First-principles data

Calculations on the reaction RuCp2* → Ru(cyclo[CCHCHCHCH])(Cp)* + H* on Al/Ru-terminated RuAl(110) with harmonic transition-state theory on rev-vdW-DF2 (remark: this method missed its lab check on barriers) yield a log10 of the forward rate constant in s⁻¹ (200 °C) of 11.5, a log10 of the forward rate constant in s⁻¹ (300 °C) of 11.8, a log10 of the forward rate constant in s⁻¹ (400 °C) of 12.0 and a log10 of the reaction probability per collision from the gas (300 °C) of 0.0.

Calculations on single tungsten adatom on a suspended hexagonal SiO₂ bilayer without defects with rev-vdW-DF2 on r²SCAN+rVV10 geometries (remark: the same calculation in r2SCAN+rVV10 missed its lab check; the top is a crossing of two electronic states) yield an energy relative to the free atom (at the transition state for passing through) of 0.78 eV.

With r²SCAN+rVV10 on r²SCAN geometries, we obtain for (0001) cleavage through a layer of substitutional Mo on Ru sites in ruthenium (Ru) in #194 (Mo areal density 3.95 nm⁻², i.e. 1 per 4 in-plane primitive cells, uncharged cell, interlayer spacing 2.13 Å at the cut) (remark: not checked against measurements) a relaxed work of separation (both faces together) of 6.56 J/m².

With PBE0-D3(BJ)//ωB97X-D3(BJ), we obtain for CuI + N₂H₄ → Cu(NH₂)₂I (gas phase, oxidative addition) (remark: the same calculation in ωB97M-V missed its lab check on activation energies; spin-contaminated; part of the path wasn't followed, so the barrier may be higher) a transition-state enthalpy at 298 K (relative to the separated reactants, singlet path) of 11.3 kJ/mol.

Calculations on SiHI₂ adsorbed on Si-terminated IrSi(011) (axes b < a < c) with 8.9 Cl per nm² adsorbed beforehand (simulation cell of 1.57 nm² in the surface plane) with r²SCAN+rVV10//rev-vdW-DF2 (remark: the same calculation in rev-vdW-DF2 missed its lab check on clean surfaces) yield a formation energy (against HI(g), SiH4(g) and H2(g)) of -2.52 eV.

Calculations on the breaking of the Y-O bond by aqueous F⁻ in yttrium silicate modeled as the cluster Y(OH)₂(H₂O)-OSi(OH)₃ (extra explicit waters: 3, etchant: 1 M, path: new group binds to the metal first) with PBE0-D3(BJ)/SMD//B3LYP-D4 (remark: this method missed its lab check; the metal has fewer neighbors than in many solids, so may react far more easily than its film; the metal may hold too few waters; ωB97M-V's barriers on metals are below measured ones; forms with a further bridge, which can be much lower, were left out) yield a Gibbs energy barrier at 25 °C (largest rise from the reactants or any minimum reached first) of 33.5 kJ/mol and a log10 of the Eyring rate per bond in s⁻¹ (25 °C, 1 mol/L of etchant) of 6.9.

With r2SCAN meta-GGA, we obtain for the nitrogen-germanium pair (N_C–Ge_C) in carbon (C) in #227 (charge -1, Cs symmetry, atom: the defect's N, with 2 C and 1 Ge as neighbours) a single-atom (Einstein) wavenumber (stiffest axis, with all other atoms held) of 1151 cm-1, a single-atom (Einstein) wavenumber (middle axis, with all other atoms held) of 1091 cm-1 and a single-atom (Einstein) wavenumber (softest axis, with all other atoms held) of 594 cm-1.

With r²SCAN ΔSCF on HSE06+D3(BJ) geometries, we obtain for an S atom (bonded to 3 W at 2.38 to 2.39 Å; 3.0 Å from the defect's centre; 1.6 Å into the monolayer WS2 from the interface) at an O dangling bond (backed by two Hf) with Cl in place of the O (charge 0; 1.0 Å into the amorphous HfO2 from the interface) in a stack of a-HfO₂/1L-WS₂ heterostructure (remark: atoms' shifts narrowly missed their lab check; one small model of the interface) a core-level S 2p binding-energy shift (relative to the mean line inside the monolayer WS2 without the defect) of -0.10 eV.

Calculations on the aqueous cleavage of the Ge-O bond of Ge(OH)3-OSiH3 (a cluster model of SiGe's oxide) by oxalic acid (3 further explicit waters, etchant at 1 mol/L, associative path) with ωB97M-V/SMD//B3LYP-D4 (remark: this method missed its lab check) yield a Gibbs energy of the third intermediate relative to the separated reactants (adduct, 25 °C) of -1.8 kJ/mol, a Gibbs energy of the fourth intermediate relative to the separated reactants (adduct, 25 °C) of 6.6 kJ/mol, a Gibbs energy of the fifth transition state relative to the separated reactants (H transfer, 25 °C) of 19.2 kJ/mol, a Gibbs energy of the fifth intermediate relative to the separated reactants (adduct, 25 °C) of 17.7 kJ/mol, a Gibbs energy of the sixth intermediate relative to the separated reactants (adduct, 25 °C) of 33.9 kJ/mol and a Gibbs energy of the seventh transition state relative to the separated reactants (Ge-O breaks, 25 °C) of 35.1 kJ/mol.

Calculations on one N atom on a free-standing h-BN monolayer with a single-hexagon pore (six atoms removed), each of the 6 pore-edge atoms saturated by one H with HSE06-D3(BJ) on r²SCAN+rVV10 geometries (remark: r2SCAN+rVV10 missed the one such barrier measured; the atom probably desorbs more easily than it passes; assumes that the spin changes freely; changing places with one of the sheet's atoms may be far easier; partly strain, at r2SCAN+rVV10's lattice constant) yield a barrier to pass through the sheet from where it lands of 1.24 eV.

Calculations on the gas-phase protolysis Si(CH3)3(N(CH3)2) + PH3 → CH3N(CH3)Si(CH3)2PH2 + CH4 with CCSD(T)//ωB97X-D3(BJ) yield a reaction enthalpy at 298 K of -25.0 kJ/mol.

Calculations on the band of the Si-O stretch of O bonded to two Al and Si (one mode per cell) at the reacting site before the step O-H* + O-SiMe2(NMe2)* → (O)2SiMe2* + HNMe2 (earlier: SiMe2(NMe2)2 binds at O-H and loses NMe2 as HNMe2) on hydroxyl-covered (0001) face of alpha-Al₂O₃ with 15.3 bridged OH groups/nm² (lateral cell size 1.4 nm²) with DFT (PBEsol) (remark: such values missed their lab check in r2SCAN+rVV10) yield a harmonic wavenumber of 896 cm-1.

Calculations on an O atom (bonded to 2 Ge at 1.74 to 1.76 Å with an angle of 151°; 3.0 Å from the defect's centre; 1.3 Å into the amorphous GeO2 from the interface) at an O vacancy (charge 0; 0.1 Å into the amorphous GeO2 from the interface) in a stack of GeO₂ on (001) germanium with HSE06 ΔSCF (remark: atoms' shifts narrowly missed their lab check; one small model of the interface) yield a core-level O 1s binding-energy shift (relative to the mean line inside the amorphous GeO2 without the defect) of -0.72 eV.

Calculations on the titanium-oxygen pair (Ti_Al–O_N) in wurtzite aluminum nitride in #186 (charge -1, spin 3/2, about C1 symmetry, nucleus: Ti with 3 N at 2.06 to 2.21 Å and 1 O at 2.16 Å, part of the defect and with the most spin) with DD-PBE0 on HSE06 geometries (remark: transition-metal guests' couplings missed their lab check; the orbital term is left out, and may be large) yield an axial ⁴⁷Ti hyperfine coupling b (A∥ = a + 2b) of -2.05 MHz.

With optB88-vdW on rev-vdW-DF2 geometries, we obtain for an ordered monolayer of the thiol C6H6S (R-SH → RS* + ½ H2, R = phenyl) on pristine (111) facet of Ni (4.81 molecules/nm², 2 per cell) (remark: this kind of calculation missed its lab check; such changes were mostly too negative; noisy by about 0.05 eV) a change in work function on coating of -1.88 eV.

Calculations on the reaction Si2H6* → 2 SiH3* on Ir(111) precovered with 2.5 Me-amd per nm² (1.61 nm² cell, Me-amd: N,N'-dimethylacetamidinate) with rev-vdW-DF2 (remark: this method missed its lab check on clean surfaces' barriers; a bond is so stretched that an adsorbate may be little more than its pieces; the path may rise further; only an estimate, as no saddle converged) yield a reverse activation barrier from the separately adsorbed products of 4.22 eV.